First-principles data

Rh3Te2 [Cmcm] | r2SCAN | net magnetization: 0.00 Bohr magnetons per atom
NdNiO3 [Pnma] | r2SCAN (remark: 4f moments left out) | net magnetization: 0.20 Bohr magnetons per atom
InBiO4 [Cmmm] | HSE06+D3 | net magnetization: 0.00 Bohr magnetons per atom
RaCa6O17P4 [R-3m] | r2SCAN | net magnetization: 0.00 Bohr magnetons per atom
GaAuSr [Imm2] | r2SCAN+rVV10 | net magnetization: 0.00 Bohr magnetons per atom
Li4OI2 [I4/mmm] | r2SCAN+rVV10 | net magnetization: 0.00 Bohr magnetons per atom
monticellite (CaMgSiO4) [Pnma] | HSE06 | net magnetization: 0.00 Bohr magnetons per atom
olivine-type SmNaGeO4 | HSE06 (remark: 4f moments left out) | net magnetization: 0.00 Bohr magnetons per atom
K3P [P6_3/mmc] | HSE06+D3 | net magnetization: 0.00 Bohr magnetons per atom
In31ZrTe16S32 [Cm] | r2SCAN+rVV10 (remark: the magnetic order is undecided) | net magnetization: 0.01 Bohr magnetons per atom
ZnRu4O10 [P42/mnm] | r2SCAN | net magnetization: 0.00 Bohr magnetons per atom
Sr24AlSb8O24B7 [P-6m2] | r2SCANh | net magnetization: 0.00 Bohr magnetons per atom
Al2SbAs [P-4m2] | r2SCAN+rVV10 | net magnetization: 0.00 Bohr magnetons per atom
Mn5Ba6O16 [Cmce] | r2SCAN+U | net magnetization: 0.00 Bohr magnetons per atom
PdCu8Ag16P7Se32 [P1] | r2SCAN | net magnetization: 0.00 Bohr magnetons per atom
Heusler AlMnPd2 | r2SCAN (remark: the magnetic order is undecided) | net magnetization: 1.09 Bohr magnetons per atom
YS2 [C2/m] | r2SCAN | net magnetization: 0.00 Bohr magnetons per atom
NiScBN [P4/nmm] | r2SCAN | net magnetization: 0.00 Bohr magnetons per atom
La8Cu7CoO24 [Pm-3m] | r2SCAN+U | net magnetization: 0.00 Bohr magnetons per atom
Ga3Pt2Ba [Cmcm] | r2SCAN | net magnetization: 0.00 Bohr magnetons per atom
face-centered cubic Ir | r2SCAN+rVV10 | net magnetization: 0.00 Bohr magnetons per atom
Rh3Mg2As3 [Immm] | r2SCAN | net magnetization: 0.00 Bohr magnetons per atom
defect chalcopyrite Al2ZnTe4 | r2SCAN+rVV10 | net magnetization: 0.00 Bohr magnetons per atom
O3-RhNaO2 | r2SCAN | net magnetization: 0.00 Bohr magnetons per atom